formula  space group  method  result
Hg2Nb2O7  Fd-3m  DFT-r2SCAN  E_f -2.00 eV atom⁻¹
CuAlP2S6  R3  DFT-r2SCAN  density ρ 2.76 g/cm^3; decomposition energy ΔE_d (compound minus competing phases) 5 meV per atom; E_coh per atom 3.73 eV atom⁻¹